Sr2GeI6 (R-3m) was studied in rVV10, where its mean electron mass equals 0.38 electron masses.
Within r²SCAN+D4, rhombohedral CdAl₄P₄Se (#160) is found to have a mean electron mass of 0.35 electron masses.
Pb4Se3S (Cm) was studied in r2SCAN meta-GGA, where its mean electron mass equals 0.30 electron masses.
In2Ga5P7 (R3m) was studied in HSE06 hybrid DFT, where its mean electron mass equals 0.18 electron masses.
B4PAsSb2 (I-42m) was studied in DFT-LDA, where its mean electron mass equals 0.30 electron masses.
orthorhombic SrCaPb₂O₆ (#26) was studied in r2SCAN meta-GGA, where its mean electron mass equals 0.51 electron masses.
tetragonal BeZnGe₂As₄ (#82) was studied in GGA-PBEsol, where its mean electron mass equals 0.20 electron masses.
rhombohedral Hg₂Zn₃Se₂Te₃ (#160) was studied in HSE06 hybrid DFT (remark: doubtful: the gap is so narrow that the bands may be inverted), where its mean electron mass equals 0.05 electron masses.
monoclinic RbKNa₄H₆ (#12) was studied in r2SCAN meta-GGA, where its mean electron mass equals 0.67 electron masses.
tetragonal LaScCu₂O₂Te₂ (#99) was studied in r2SCAN meta-GGA, where its mean electron mass equals 0.87 electron masses.
rhombohedral RbLaSSe (#160) was studied in EV93, where its mean electron mass equals 0.89 electron masses.
Within r2SCAN meta-GGA, tetragonal In₇NP₆ (#119) is found to have a mean electron mass of 0.06 electron masses.
Within GGA-PBEsol, MgZn4S5 (R3m) is found to have a mean electron mass of 0.18 electron masses.
rhombohedral K₃Ag₃AsP (#160) was studied in DFT-LDA, where its mean electron mass equals 0.22 electron masses.
Mg4S2SeTe (P4mm) was studied in HSE06 hybrid DFT, where its mean electron mass equals 0.32 electron masses.
Within vdW-DF3-opt1, cubic NaLi₃HfS₄ (#215) is found to have a mean electron mass of 1.04 electron masses.
rhombohedral CaHg₂Zn₂S₅ (#160) was studied in GGA-PBEsol, where its mean electron mass equals 0.12 electron masses.
monoclinic Ba₂Ag₂S₂Se (#12) was studied in r2SCAN meta-GGA, where its mean electron mass equals 0.31 electron masses.
Within rVV10, triclinic SiGe₃S₄Se₄ (#1) is found to have a mean electron mass of 0.90 electron masses.
Within PBEsol+D3, tetragonal Sr₃STe₂ (#139) (remark: doubtful) is found to have a mean electron mass of 0.38 electron masses.
Within mBEEF, Ba2CdO3 (P-3m1) is found to have a mean electron mass of 0.45 electron masses.
Within HSE06 hybrid DFT, trigonal Ca₃Mg₂Cu₂As₄ (#164) is found to have a mean electron mass of 0.38 electron masses.
tetragonal Zn₅S₄Te (#119) was studied in GGA-PBEsol, where its mean electron mass equals 0.15 electron masses.
Within HSE06 hybrid DFT, rhombohedral Sn₃NO₄F₃ (#146) is found to have a mean electron mass of 1.82 electron masses.
Within mBEEF, Li2SrS2 (P-3m1) is found to have a mean electron mass of 0.68 electron masses.
In2Ga3P3S3 (Pmm2) was studied in HSE06 hybrid DFT, where its mean electron mass equals 0.18 electron masses.
tetragonal Ag₂CdSiSe₄ (#121) was studied in HSE06 hybrid DFT, where its mean electron mass equals 0.14 electron masses.
monoclinic SnSi₃Ge₂N₈ (#6) was studied in r2SCAN meta-GGA, where its mean electron mass equals 0.36 electron masses.
Within TM, Rb2AcYTe3S (Pm) is found to have a mean electron mass of 0.50 electron masses.
LiCuTe (F-43m) was studied in r2SCAN meta-GGA, where its mean electron mass equals 0.17 electron masses.
Within SCAN+rVV10, monoclinic Nb₃VO₁₀ (#6) is found to have a mean electron mass of 1.23 electron masses.
monoclinic Li₃PSe₃S (#8) was studied in r2SCAN meta-GGA (remark: doubtful), where its mean electron mass equals 1.11 electron masses.